## TiSn2O6 (space group P42/mnm)
HSE06 results
net magnetization: 0.0 μB per atom